Computed values

bixbyite indium oxide, complex formed by titanium replacing indium and interstitial oxygen, defect charge 0, S = 1/2, In position (6 × O, d_avg = 2.19 Å), ~C1 point symmetry by DFT-HSE06 (remark: this charge is never the stable one) -> sum of In atomic spin populations -0.01 electrons, sum of O atomic spin populations 1.06 electrons, sum of Ti atomic spin populations -0.05 electrons